Simulation summary

PBEsol predicts that K on the Si site in 3C-SiC (defect charge +1, spin magnetic moment 2 μ$_B$) has a nearest-neighbor K–C distance of 2.30 Å, a K–C stretching force constant for the nearest C atom of 6.0 eV/Å², a 2nd to 4th shortest K–C interatomic distance of 2.34 Å and a K–C stretching force constant for the 2nd to 4th nearest C atoms of 5.7 eV/Å².